Calculated properties

formula; space group; case; functional; remark; result
pyrite-type magnesium ditelluride; Pa-3, #205; Sb_{Te} center; r2SCAN+rVV10 with HSE06 band edges; further charges may be stable; "unpaired-electron count n_unp at a net charge of 0 1; unpaired-electron count n_unp at a net charge of -1 0.00"
Ba3Sn2O7 (barium tin oxide); I4/mmm, #139; V_{O} center, site multiplicity 2, Wyckoff letter b, coordinates 0, 0, 0.5; DD-RSH-CAM; further charges may be stable; "(1+/2+) charge transition level above the VBM 3.53 eV; (1+/2+) charge transition level below the CBM 1.31 eV; (0/1+) charge transition level above the VBM 3.63 eV; (0/1+) charge transition level below the CBM 1.21 eV"